When monoclinic Co3Te4 (C2/m) is calculated with r²SCAN, the electrons per atom (filled shells, Co 3d) is 7.9, the band centre from the Fermi level (filled shells, Co 3d) is -1.95 eV, the electrons per atom (filled shells, Te 5s) is 1.8, the band centre from the Fermi level (filled shells, Te 5s) is -12.01 eV, the electrons per atom (filled shells, Te 5p) is 4.3 and the band centre from the Fermi level (filled shells, Te 5p) is -3.88 eV. When VMoMnFeAl (R3m) is calculated with r²SCAN, the electrons per atom (filled shells, Fe 3d) is 6.7, the band centre from the Fermi level (filled shells, Fe 3d) is -2.97 eV, the electrons per atom (filled shells, Al 3p) is 2.7 and the band centre from the Fermi level (filled shells, Al 3p) is -3.38 eV. We ran r2SCAN+U on tetragonal CrRhSnO6 (P42nm) and found that its electrons per atom (filled shells, Cr 3d) is 4.0, its band centre from the Fermi level (filled shells, Cr 3d) is -3.07 eV, its electrons per atom (filled shells, Rh 4d) is 6.9, its band centre from the Fermi level (filled shells, Rh 4d) is -3.64 eV, its electrons per atom (filled shells, Sn 5s) is 0.6 and its band centre from the Fermi level (filled shells, Sn 5s) is -7.26 eV. We ran r²SCAN on monoclinic Ni2IrTe4 (C2/m) and found that its electrons per atom (filled shells, Ni 3d) is 8.9, its band centre from the Fermi level (filled shells, Ni 3d) is -2.14 eV, its electrons per atom (filled shells, Ir 5d) is 8.1, its band centre from the Fermi level (filled shells, Ir 5d) is -3.27 eV, its electrons per atom (filled shells, Te 5s) is 1.9 and its band centre from the Fermi level (filled shells, Te 5s) is -12.24 eV. We ran r²SCAN on tetragonal Mg2Co5SnB2 (P4/mbm) and found that its electrons per atom (filled shells, B 2p) is 2.8 and its band centre from the Fermi level (filled shells, B 2p) is -4.18 eV. We ran r2SCAN+rVV10 on orthorhombic cadmium(II) selenide (Pmmn) and found that its electrons per atom (filled shells, Cd 4d) is 10, its band centre from the valence band top (filled shells, Cd 4d) is -7.91 eV, its electrons per atom (filled shells, Se 4p) is 5.2 and its band centre from the valence band top (filled shells, Se 4p) is -1.92 eV. We ran r²SCAN on Eu2PdSi3 (P6/mmm) and found that its electrons per atom (filled shells, Si 3p) is 2.8 and its band centre from the Fermi level (filled shells, Si 3p) is -2.95 eV. When orthorhombic TaNb2C2 (Immm) is calculated with r²SCAN, the electrons per atom (filled shells, Ta 5d) is 3.8, the band centre from the Fermi level (filled shells, Ta 5d) is -3.18 eV, the electrons per atom (filled shells, Nb 4d) is 4.0, the band centre from the Fermi level (filled shells, Nb 4d) is -3.26 eV, the electrons per atom (filled shells, C 2p) is 3.2 and the band centre from the Fermi level (filled shells, C 2p) is -4.48 eV.